Simulation summary

crystal & symmetry & system & method & heat of formation [eV atom⁻¹] \\
\hline
PrRu₄As₁₂ & Im-3, no. 204 & - & DFT (r2SCAN) & -0.53 \\
niobium germanide NbGe & P2$_{1}$3 & - & DFT (r2SCAN) & -0.39 \\
cadmium beryllium telluride Cd$_{4}$BeTe$_{5}$ & I$\bar{4}$m2 & - & r2SCAN+rVV10 & -0.47 \\
Mg-Ag-Al compound Mg$_{2}$AgAl & Fm$\bar{3}$m & - & DFT (r2SCAN) & -0.04 \\
pyrochlore Ca$_{2}$Ir$_{2}$O$_{7}$ & - & - & r2SCAN+rVV10 & -1.84 \\
CaMn4Si2 & P42/mnm & - & DFT (r2SCAN) & -0.34 \\
Zr63Ni & Im-3m & no spin & DFT (r2SCAN) & 0.09 \\
half-Heusler TmAuSn & - & - & DFT (r2SCAN) & -0.96 \\